[HSE] F on O's site in amorphous In-Ga oxide (In:Ga = 1:2), at an O site originally bonded to Ga at 1.81 Å, Ga at 1.86 Å, In at 2.06 Å (remark: a learned potential made the glass; not checked against measurements; one site in one model; the ion has left its site, so it's more like an interstitial near a neutral vacancy): (-/+) charge transition level below the CBM = -0.36 eV
[DD-PBE0] a-InGaZnO4:O_i, site with a peroxide configuration at q = 0, O–Zn bonds of 1.95 and 2.06 Å on one O, O–Ga of 1.90 Å and O–In of 2.32 Å on the other (remark: a learned potential made the glass; not checked against measurements, and a related check on crystals missed; a single hole may be bound too weakly; one site in one model): (-/0) charge transition level below the CBM = 0.30 eV, (2-/-) charge transition level below the CBM = 1.96 eV, (-/0) charge transition level above the VBM = 3.13 eV, (2-/-) charge transition level above the VBM = 1.47 eV
[r²SCAN] self-trapped holes (a peroxide at charge +2) in amorphous In-Ga oxide (In:Ga = 2:1), on atoms within a few Å of an O site at the top of the valence band, originally bonded to In at 2.02 Å, In at 2.07 Å, In at 2.14 Å (remark: a learned potential made the glass; not checked against measurements, and a related check on crystals missed; one site in one model): (0/2+) charge transition level below the CBM = 1.33 eV, (0/2+) charge transition level above the VBM = 0.21 eV
[r²SCAN] self-localized holes in the peroxide configuration (q = +2) in an amorphous Ga-Zn-O network with 1 Ga to every 1 Zn, within a few angstroms of a valence-band-edge oxygen atom, originally with zinc neighbors at 1.91, 1.99, 2.02 and 2.05 Å (remark: a learned potential made the glass; not checked against measurements, and a related check on crystals missed; one site in one model; the holes would rather be in the valence band): (0/2+) charge transition level below the CBM = 2.17 eV, (0/2+) charge transition level above the VBM = -0.32 eV
[HSE06 (relaxed in HSE06)] an O vacancy holding two H in amorphous In-Ga-Zn oxide (In:Ga:Zn = 1:1:2), mean over sites (remark: a learned potential made the glass; not checked against measurements; the RPA puts such levels lower in energy): (0/2+) charge transition level below the CBM = -0.33 eV, depth of the ε(+2/0) transition level below the CBM, after any downhill hop at each charge = -0.24 eV
[HISS] F-for-O substitution in amorphous In-Zn oxide with 5 In to every 1 Zn, at the oxygen site with four indium nearest neighbours at 2.08, 2.17, 2.28 and 2.29 Å prior to defect formation (remark: a learned potential made the glass; not checked against measurements; one site in one model; in a larger cell the conduction band may take its electrons): (-/+) charge transition level below the CBM = -0.58 eV
[dielectric-dependent range-separated hybrid r²SCAN] Al atom occupying the B lattice site of a freestanding h-BN single layer (remark: the conduction band edge is a weakly bound state; such values missed their lab check): (-/0) charge transition level below the CBM = 1.82 eV
[HSE] N-for-O substitution in amorphous Ga-Zn oxide with 5 Ga to every 1 Zn, O site, d(Ga–O) = 1.84, 1.86 Å and d(Zn–O) = 2.03 Å in the defect-free cell (remark: a learned potential made the glass; not checked against measurements, and a related check on crystals missed; the RPA puts such levels lower in energy; one site in one model): (-/+) charge transition level below the CBM = 1.72 eV